compound; case; method; remark; lower limit of log10 of the uptake rate on hydroxylated SiGe over that on SiO2 (150 °C); lower limit of log10 of the uptake rate on hydroxylated SiGe over that on SiO2 (250 °C); lower limit of log10 of the uptake rate on hydroxylated SiGe over that on SiO2 (350 °C); upper limit of log10 of the uptake rate on hydroxylated SiGe over that on SiO2 (150 °C); upper limit of log10 of the uptake rate on hydroxylated SiGe over that on SiO2 (250 °C); upper limit of log10 of the uptake rate on hydroxylated SiGe over that on SiO2 (350 °C)
Si0.5Ge0.5(100), with OH on each dimer's Si and H on its Ge, on alternate sides of the row versus amorphous SiO2 with 4.1 OH per nm²; initial uptake of RuO4 with no inhibitor, precursor at 10 Pa; transition-state theory on HSE06-D3(BJ)//r2SCAN+rVV10 (no better than guessing on published processes); "r2SCAN+rVV10 missed its lab check on sticking probabilities; first steps on ideal surfaces, not a film's selectivity; one patch of a glass that a learned potential made; the limits are for a further step that takes 1 s or no time; the slab has a lower form; this approach missed its lab check on selectivity"; 13.3; 11.6; 10.3; 25.0; 23.3; 22.0